crystal & space group & system & functional & remark & result \\
\hline
ordered In0.5Ga0.5N & P3m1 & pressurized to 6 GPa & r²SCAN & - & softest optical mode frequency at q = 0 (negative if unstable) 100.7 cm^-1; average κ_L at 300 K 95.71 W/mK; phonon thermal conductivity κ_ph in the plane normal to c at 300 K 104.3 W/mK; phonon thermal conductivity along the c-axis at 300 K 78.59 W/mK; direction-averaged lattice contribution to the thermal conductivity at 300 K with every element isotopically pure 100.8 W/mK \\
Ca3In2Ga & Cmmm & - & HSE & without LO-TO splitting & ω_max(Γ) 196 cm^-1 \\
ordered Ga0.4Al0.6P0.6As0.4 & Imm2 & - & PET-OMat-S (machine-learned potential) & - & K_0 73 GPa \\
RuCu3 & Pmmm & same cell size and shape as RuIr3 & r²SCAN & - & nearest-neighbor distance averaged over all atoms 2.684 Å; average nearest-neighbor distance at the 12-coordinate Cu site 2.709 Å \\